Computed values

Formula  Functional  Remark  Mo-C bond length in the transition state (breaking bond) [Å]  Modulus of the imaginary harmonic frequency of the transition structure on a rigid slab [1/cm]  net Bader charge on the adsorbate in the activated complex [e]  ZPVE correction to the forward barrier height [eV]
reaction MoCpN* → MoN* + (Cp)* on Mo(111)  rev-vdW-DF2  DFT didn't follow the whole path  2.29  81  -1.22  -0.08